Si$_{4}$O$_{5}$N$_{2}$ film on the Si(001) substrate, added B atom (bonded to 1 O at 1.37 Å and 2 N at 1.46 to 1.51 Å; 4.0 Å into the amorphous Si4O5N2 from the interface) at a Si dangling bond (backed by two N and one O) with B in place of the Si (charge 0; 4.0 Å into the amorphous Si4O5N2 from the interface) in a stack by r2SCAN ΔSCF on HSE06 geometries (remark: atoms' shifts narrowly missed their lab check; one small model of the interface; a final state kept from drawing electrons into an empty level) → B 1s BE (vs. Si VBM, calibrated to one measured peak) 192.38 eV
hydroxylated hexagonal La2O3(0001), with 10.0 OH per nm², B atom (in B2H6; bonded to 4 H) of reacted B2H6 (rearranged), coverage 0.83 per nm² by PBEsol ΔSCF on r2SCAN+rVV10 geometries (remark: its lab check passed, but had no case like this; one of several forms of this termination; the surface is metastable, as it has a lower form; other products may be lower; a little less sure, as it converged slowly) → B 1s core-level binding energy (CLBE, from the surface's pre-adsorption vacuum level, aligned to one measured peak) 192.26 eV
fluorinated wurtzite ZnO(10-10), with 11.9 F per nm², B atom (in BCl2; bonded to 2 Cl, and to O of the surface) of reacted BCl3 (split into BCl2 (on O) and Cl (on Zn)), coverage 0.75 per nm² by PBEsol ΔSCF on r2SCAN+rVV10 geometries (remark: its lab check passed, but had no case like this; the surface is metastable, as it has a lower form; other products may be lower) → B 1s core-level binding energy (CLBE, from the surface's pre-adsorption vacuum level, aligned to one measured peak) 199.33 eV
SiO$_{2}$/Si$_{0.75}$Ge$_{0.25}$(110) system with the in-plane lattice parameter fixed to that of Si, added B atom (bonded to 2 O at 1.36 Å and 1 Si at 2.07 Å; 1.1 Å into the amorphous SiO2 from the interface) at a Si dangling bond (backed by two O and one Si) with B in place of the Si (charge 0; 1.1 Å into the amorphous SiO2 from the interface) in a stack by HSE06 ΔSCF (remark: atoms' shifts narrowly missed their lab check; one small model of the interface) → B 1s BE referenced to the Si$_{0.75}$Ge$_{0.25}$ VBM (calibrated to a single experimental peak) 191.27 eV
bare 4H-SiC(11-20), B atom (in BCl2; bonded to 2 Cl, and to C of the surface) of reacted BCl3 (split into BCl2 (on C and Si) and Cl (on Si)), coverage 0.93 per nm² by PBEsol ΔSCF on r2SCAN+rVV10 geometries (remark: its lab check passed, but had no case like this; other products may be lower; less sure, as electrons probably drifted into a level that the hole pulls down) → B 1s core-level binding energy (CLBE, from the surface's pre-adsorption vacuum level, aligned to one measured peak) 196.96 eV
bare W(110) slab, B atom (in B2H5; bonded to 4 H and B) of the adsorbed product of the step B2H6 → H* + B2H5* (B2H6 dissociates at its B-H bond), coverage 0.88 × 10¹⁴ cm⁻² by RPBE ΔSCF on r2SCAN+rVV10 geometries (remark: its lab check passed, but had no case like this; the product may have lower forms) → E$_{B}$(B 1s) (E$_{F}$ = 0, calibrated to one experimental line) 188.75 eV
SiO$_{2}$ film on the Si(001) substrate, added B atom (bonded to 3 Si at 2.00 to 2.02 Å; 1.0 Å into the Si from the interface) at a Si dangling bond (backed by three Si, a model of the Pb1 centre) with B in place of the Si (charge -1; spin moment 1 μB; 1.0 Å into the Si from the interface) in a stack by PBEsol ΔSCF on HSE06 geometries (remark: atoms' shifts narrowly missed their lab check; one small model of the interface; the mean of any spin-split line) → B 1s BE (vs. Si VBM, calibrated to one measured peak) 187.80 eV
α-cristobalite SiO$_{2}$(101) surface with 4.9 single silanol groups per nm², B atom (in a molecule with no bond to the surface; bonded to 3 O) of intact adsorbed B(OEt)3, coverage 0.61 × 10¹⁴ cm⁻² by r2SCAN ΔSCF on r2SCAN+rVV10 geometries (remark: its lab check passed, but had no case like this) → B 1s core-level binding energy (CLBE, from the surface's pre-adsorption vacuum level, aligned to one measured peak) 198.57 eV